DFT results

Crystal	Symmetry	Theory	Result	experiment
wurtzite zinc sulfide	P63mc	r2SCAN	unit-cell edge length a 3.806 Å; cell parameter along the c axis 6.245 Å	a = 3.82, c = 6.26 Å (wurtzite 2H, synthetic)
La6SbBi5	C2/m	r2SCAN	unit-cell edge length a 8.139 Å; b-axis length 14.10 Å; cell parameter along the c axis 8.138 Å; mass density 7.546 g/cm3; mean nearest-neighbor separation 3.308 Å; lattice parameter β (conventional cell) 109.5 deg	-